DFT results

formula, space group, system, method, result
NaPr3Ge4O13, P-1, -, DFT (r2SCAN), "lattice thermal conductivity along the most conductive direction at 300 K (BTE, r2SCAN) 2.07 W m-1 K-1"
Sr2Sc2O5, Pbam, -, DFT (r2SCAN), "lattice thermal conductivity along the most conductive direction at 300 K (BTE, r2SCAN) 2.70 W m-1 K-1"
Ag2GaAlTe4, I-4, -, r²SCAN+rVV10, "lattice thermal conductivity along the most conductive direction at 300 K (BTE, r2SCAN) 1.60 W m-1 K-1"
AgZn2AlTe4, I-42m, -, r²SCAN+rVV10, "lattice thermal conductivity along the most conductive direction at 300 K (BTE, r2SCAN) 4.67 W m-1 K-1; ΔκL/κL from natural to isotopically pure composition (r2SCAN+vdW, 300 K) 1.17 %"
AgAlTe2, I-42d, -, r²SCAN+rVV10, "lattice thermal conductivity along the most conductive direction at 300 K (BTE, r2SCAN) 1.53 W m-1 K-1"
sodalite-type Ca4Al6O13, -, -, DFT (r2SCAN), "lattice thermal conductivity along the most conductive direction at 300 K (BTE, r2SCAN) 6.15 W m-1 K-1"
wurtzite CdSe, -, -, r²SCAN+rVV10, "lattice thermal conductivity along the most conductive direction at 300 K (BTE, r2SCAN) 5.56 W m-1 K-1"
K2Zn3SiAs4, C222, -, DFT (r2SCAN), "lattice thermal conductivity along the most conductive direction at 300 K (BTE, r2SCAN) 1.79 W m-1 K-1; r2SCAN lattice thermal conductivity for 50 nm grains normalized to the bulk value at 300 K 76.8 %"
cuprite Cu2O, -, -, DFT (r2SCAN), "lattice thermal conductivity along the most conductive direction at 300 K (BTE, r2SCAN) 3.86 W m-1 K-1"
NbI3Cl, C2/m, -, r²SCAN+rVV10, "lattice thermal conductivity along the most conductive direction at 300 K (BTE, r2SCAN) 3.25 W m-1 K-1"
PbHg2O4, C2/m, -, DFT (r2SCAN), "lattice thermal conductivity along the most conductive direction at 300 K (BTE, r2SCAN) 10.40 W m-1 K-1"
BaDy2O4, Pnma, -, DFT (r2SCAN), "lattice thermal conductivity along the most conductive direction at 300 K (BTE, r2SCAN) 9.18 W m-1 K-1"
ZrO2, P21/m, -, DFT (r2SCAN), "lattice thermal conductivity along the most conductive direction at 300 K (BTE, r2SCAN) 14.88 W m-1 K-1"
Cd2BeTe3, Cmc21, temperature: 300, DFT (r2SCAN), "lattice thermal conductivity along the most conductive direction at 300 K (BTE, r2SCAN) 4.84 W m-1 K-1; κL (avg., isotopically pure, 300 K, r2SCAN-BTE) 4.64 W m-1 K-1; r2SCAN BTE 4ph share of heat-carrying phonon scattering at T = 300 K 16.3 %; r2SCAN BTE mean free path Λ50 at 50% thermal conductivity accumulation at 300 K 189.8 nm; phononic thermal conductivity κph parallel to the crystallographic a axis at 300 K from the BTE at the r2SCAN level 4.32 W m-1 K-1; lattice thermal cond. κ_latt ∥ b (T = 300 K, r2SCAN, Boltzmann eq.) 4.53 W m-1 K-1"
CaMgZnAs2, P3m1, temperature: 300, r²SCAN+rVV10, "lattice thermal conductivity along the most conductive direction at 300 K (BTE, r2SCAN) 5.34 W m-1 K-1; κL (avg., isotopically pure, 300 K, r2SCAN-BTE) 4.91 W m-1 K-1; r2SCAN BTE 4ph share of heat-carrying phonon scattering at T = 300 K 9.1 %; r2SCAN BTE mean free path Λ50 at 50% thermal conductivity accumulation at 300 K 22.3 nm; phononic thermal conductivity κph parallel to the crystallographic a axis at 300 K from the BTE at the r2SCAN level 5.34 W m-1 K-1; lattice thermal cond. κ_latt ∥ b (T = 300 K, r2SCAN, Boltzmann eq.) 5.34 W m-1 K-1"
LiNb3O8, P21/c, -, DFT (r2SCAN), "lattice thermal conductivity along the most conductive direction at 300 K (BTE, r2SCAN) 3.41 W m-1 K-1"